Simulation summary

Mn₂GeSi (space group P2₁, no. 4); r2SCAN; elastic shear modulus: 92 GPa; Young's modulus: 227 GPa
Ni₃In₂Sn (space group P6/mmm, no. 191); r2SCAN; r2SCAN square-wire resistivity ρ (w = 8 nm, T = 300 K): 12.1 μΩ·cm
Ga2OF4 (space group P21/c), (10-1) surface; r2SCAN; surface energy per unit area: 0.6 J/m²
antifluorite Mg₂Sn; r2SCAN; volumetric mass density: 3.60 g cm⁻³; energy above the convex hull of competing phases: -65 meV per atom; atomization energy per atom: 2.49 eV per atom [lab value: density 3.6 g/cm³ (antifluorite)]
Mg₈Cu₂AgIn₃ (space group P4/mmm, no. 123); the RPA on formation and cohesion (on r2SCAN's orbitals) (remark: from fcc In); formation energy E_f at the RPA level: -0.09 eV per atom
anti-NiAs-type NbN, spin-orbit: if heavy; phonons alone in r2SCAN, at 300 K; electron-phonon resistivity ρe-ph at T = 300 K: 17.89 μΩ·cm; r2SCAN electron mean free path at 300 K, including any spin-orbit correction: 15.5 nm [lab value: NbN (phase not stated): resistivity 58 μΩ cm]
ZnGaGeN₃ (space group C222₁, no. 20), temperature: 300, carriers: electrons, doping: 19; r2SCAN; AMSET-calculated n-type mobility at 300 K along the axis with the second-highest mobility: 1478 cm²/(V s); ratio of POP to total scattering rate for electrons in the pristine crystal at T = 300 K: 87 %; 1/τ_POP (electrons, pure crystal, 300 K): 5.5 per ps; AMSET carrier mobility at an n-type doping level of 10¹⁹ cm⁻³ and T = 300 K: 345 cm²/(V s); AMSET n-type conductivity at 300 K for n = 10¹⁹ cm⁻³: 553 S/cm; peak n-type thermoelectric power factor S²σ at 300 K along the most favorable axis, from AMSET: 6.5 μW/(cm K²)
Ba₃AlO₄F (210) surface (space group Pnma, no. 62); r2SCAN; surface energy per unit area: 0.7 J/m²
RuO(OH) (space group Pmn21); r2SCAN, by a search for non-collinear orders; M_tot (noncollinear): 1.00 μB per formula unit
Ge4As3 (space group R-3m); optB86b-vdW; calculated band gap: 0.0 eV
K20NaGe5O4 (space group F-43m); r2SCAN; photon-energy span of the optically clear window above the lowest-lying plasmon mode: 0.00 eV; hyperbolic window width ΔE: 0.00 eV; C*: 18; L* colour parameter: 52; CIELAB a*: 15; yellowness (b*): 9
Li₂SnSe₂Cl₂ (space group R3̄m, no. 166); r2SCAN; formation energy: -1.3 eV per atom